Calculated properties

HSE06+D3 gives BaF10Te2 (space group C2/c) a volume per atom of 15.1 A^3/atom. r2SCAN+rVV10 predicts that K4CdO3 (space group Imm2) has a volume per atom of 20.2 A^3/atom. HSE06 hybrid DFT gives Fe6La4O15 (space group Cm) a volume per atom of 13.7 A^3/atom. r2SCAN+rVV10 predicts that Cu2Ga2TaSe5 (space group P-1) has a volume per atom of 21.2 A^3/atom.